Calculated properties

amorphous SiO2 with 4.1 OH/nm², reaction [C2H2N3]* + HfCl4 → Cl* + [C2H2N3]HfCl3 at a full inhibitor layer of 1,2,4-triazole (bound by triazole + OH* → C2H2N3* + H2O; 3.4 per nm²), less one molecule per cell,, 1.45 nm² cell; ωB97M-V//r2SCAN+rVV10 (remark: not checked against measurements; one patch of a glass that a learned potential made; the slab has a lower form); TS energy relative to separated reactants: -0.17 eV; Ea from the adsorbed state: 1.64 eV; reaction energy to the adsorbed products, relative to the separated reactants: -1.40 eV; reaction energy including product desorption, relative to the separated reactants: 0.28 eV